First-principles data

Calculations on ordered SnS1.25Se0.75 (P3m1, no. 156) with DFT-LDA (remark: doubtful: it includes the strain energy of another functional's geometry) yield an E_form of -0.4 eV/atom.
With DFT-LDA, we obtain for the (11-20) surface of rhombohedral Sb (R-3m) (4.4 Å film) an E_vac − EF of 4.6 eV. In the lab, Sb (R-3m) shows a work function of 4.56 eV (approximate, photoelectric threshold).
With DFT-LDA, we obtain for Fe3NiAu4 (P2/m, no. 10) a mass per unit volume of 15.20 g/cc, an average nearest-neighbor distance ⟨dNN⟩ of 2.570 Å, an a-axis lattice constant of 4.580 Å, a b-axis lattice constant of 2.795 Å, a c of 8.925 Å and an interaxial angle β in the conventional cell of 104.2 °.
Calculations on MgZnCdO3 (Cm) with DFT-LDA yield an average distance between Zn and its 4 nearest neighbours of 1.959 Å and an average distance between Cd and its 4 nearest neighbours of 2.171 Å.
With DFT (PBEsol), we obtain for the (100) surface of ordered Sc0.75In0.25N (I4/mmm, no. 139) (11.3-Å-thick slab) a computed Eg (direct) of 1.216 eV.
With vdW-DF2, we obtain for a sheet of r-BN (R3m) (3 layers) an energy of cleavage of 0.4 J m⁻².
Calculations on rocksalt NaCl (Fm-3m, no. 225) with DFT (PBEsol) yield an a-axis lattice constant of 5.611 Å, a mass per unit volume of 2.198 g/cc, an average nearest-neighbor distance ⟨dNN⟩ of 2.805 Å and an average distance between Na and its 6 nearest neighbours of 2.805 Å. When it is measured, a = 5.58 Å (rock-salt, extrapolated to 0 K) and the density is 2.163 g/cm³ (cubic, single crystal, 298 K).
Calculations on the (110) surface of NbAs2 (C2/m, no. 12) (9.3-Å-thick slab) with MS2 (remark: doubtful: it includes the strain energy of another functional's geometry) yield a specific surface energy of 1.5 J m⁻².